First-principles data

## NiIn4 [Im-3m]
r2SCAN results
Ni-site Vzz: 0.00 ×10²¹ V/m²
In-site Vzz: -15.9 ×10²¹ V/m²
EFG asymmetry parameter η at the In site: 0.00
unsigned quadrupole coupling constant (QCC) of In: 296 MHz
frequency of the uppermost In NQR line: 49.4 MHz

## Rb3Cu2CoF9 [C2]
r²SCAN+U results
Cu-site Vzz: -23.3 ×10²¹ V/m²
EFG asymmetry parameter η at the Cu site: 0.66
unsigned quadrupole coupling constant (QCC) of Cu: 124 MHz
frequency of the uppermost Cu NQR line: 66.1 MHz
Co-site Vzz: 9.05 ×10²¹ V/m²
EFG asymmetry parameter η at the Co site: 0.12

## Bi4SnTe7 [P-3m1]
r²SCAN+rVV10 results
Sn-site Vzz: 0.67 ×10²¹ V/m²
EFG asymmetry parameter η at the Sn site: 0.00

## Ag2ZnI3Br [Pmn21]
r²SCAN+rVV10 results
Ag-site Vzz: -2.89 ×10²¹ V/m²
EFG asymmetry parameter η at the Ag site: 0.80
Zn-site Vzz: 0.93 ×10²¹ V/m²
EFG asymmetry parameter η at the Zn site: 0.68
unsigned quadrupole coupling constant (QCC) of Zn: 2.75 MHz
frequency of the uppermost Zn NQR line: 0.768 MHz

## Cs4TeClF [P21/m]
r²SCAN+rVV10 results
F-site Vzz: -0.85 ×10²¹ V/m²
EFG asymmetry parameter η at the F site: 0.58

## YMg2Au [Cmcm]
r2SCAN results
Y-site Vzz: 6.26 ×10²¹ V/m²
EFG asymmetry parameter η at the Y site: 0.24
Mg-site Vzz: -0.81 ×10²¹ V/m²
EFG asymmetry parameter η at the Mg site: 0.76
unsigned quadrupole coupling constant (QCC) of Mg: 3.88 MHz
frequency of the uppermost Mg NQR line: 1.07 MHz

## Li4CrRhO6 [P1]
r²SCAN+U results
Cr-site Vzz: -6.63 ×10²¹ V/m²
EFG asymmetry parameter η at the Cr site: 0.09
unsigned quadrupole coupling constant (QCC) of Cr: 24.1 MHz
frequency of the uppermost Cr NQR line: 12.0 MHz
Rh-site Vzz: -15.6 ×10²¹ V/m²
EFG asymmetry parameter η at the Rh site: 0.10

## NiCo2Ti3(PO4)6 [R3]
r²SCAN+U results
Ni-site Vzz: 0.62 ×10²¹ V/m²
EFG asymmetry parameter η at the Ni site: 0.45
unsigned quadrupole coupling constant (QCC) of Ni: 2.44 MHz
frequency of the uppermost Ni NQR line: 1.26 MHz